Simulation summary

Q: What does DFT (PBEsol) give for randomly placed Al atoms on Si sites in NiSi in Pnma (12.0 per 100 lattice sites, or 24% of the Si sites) (remark: a cell changed shape, which a film might not allow)?
A: The shortest Al–Al distance is 2.65 Å, the closest Al···Si contact is 2.58 Å, the closest Al···Ni contact is 2.31 Å, the shortest Si–Si distance is 2.52 Å, the closest Si···Ni contact is 2.20 Å and the shortest Ni–Ni distance is 2.47 Å.